Computed values

Compound, Case, Theory, Remark, Result
the reaction CCHCHCCHCHCH2CO* → CCHCHCCHCHCHCO* + H* on Rh(211), -, r²SCAN+rVV10//rev-vdW-DF2, not checked against measurements; the slab's lower magnetic state isn't used, "energy change of the surface reaction, each species adsorbed on its own -0.20 eV"
H2O + I → HI + OH reaction with all species adsorbed on Mo(321), -, rev-vdW-DF2, not checked against measurements, "energy change of the surface reaction, each species adsorbed on its own 0.75 eV"
clean (100)-oriented TiN surface, "reaction HfCl4 → HfCl3* + Cl* at a full inhibitor layer of bis(dimethylamino)dimethylsilane (bound by SiMe2(NMe2)2 → SiC4H12N* + C2H6N*; 1.1 per nm²), 1.78 nm² cell", rev-vdW-DF2//r²SCAN+rVV10, not checked against measurements; includes a rearrangement of the surface; its electronic state is in doubt; other bonds change too, energy change of reaction from isolated reactants to adsorbed products -2.16 eV
IrCl3 + Si → IrCl2 + SiCl reaction with all species adsorbed on Ir(111), -, rev-vdW-DF2, this method puts whole depositions too far uphill; a bond is so stretched that an adsorbate may be little more than its pieces, "energy change of the surface reaction, each species adsorbed on its own -0.80 eV"
(101) surface of α-cristobalite SiO2 with a single-silanol density of 4.9 nm⁻², "etch step (*O)2TiF2 + HCl(g) → (*O)TiClF2 + *OH (HCl breaking the Ti-O back bond; once the site has reacted with 1 HF; Ti in place of the reacting Si atom; the site also has a dative bond to *OH), 1.63 nm² cell", RPBE//r²SCAN+rVV10, not checked against measurements; other bonds change too, reaction energy ΔE at the best site identified (product minus isolated reactants) 0.13 eV
reaction star-C4* → CCC* + C* on Al/Ni-terminated NiAl(110), star-C4: three bare carbon atoms around a fourth, optB88-vdW//rev-vdW-DF2, not checked against measurements, "energy change of the surface reaction, each species adsorbed on its own -1.27 eV"
the reaction HCN* → CH* + N* on Ru(10-11), -, rev-vdW-DF2, not checked against measurements, "energy change of the surface reaction, each species adsorbed on its own -1.16 eV"
the reaction HCl* → Cl* + H* on Si-terminated TaSi2(10-12), -, rev-vdW-DF2, not checked against measurements, "energy change of the surface reaction, each species adsorbed on its own -1.46 eV"